First-principles data

We ran DFT-HSE06 on the Ge_{Y}–Ge_{Y} center in cubic yttrium sesquioxide in Ia-3, no. 206 (charge -1, spin 1/2, on the Y site with 6 O at a mean 2.28 Å and the Y site with 6 O at a mean 2.28 Å, about C1 symmetry, nucleus: Y with 6 O at 2.22 to 2.32 Å, 3.83 Å from the atom with the most spin) (remark: this charge is never the stable one; the isotropic part lacks core polarization) and found that its ⁸⁹Y HFC principal value (smallest in magnitude) is -9.47 MHz, its intermediate-magnitude principal value of the ⁸⁹Y hyperfine tensor is -9.56 MHz and its ⁸⁹Y hyperfine A-tensor eigenvalue of largest magnitude is -13.0 MHz.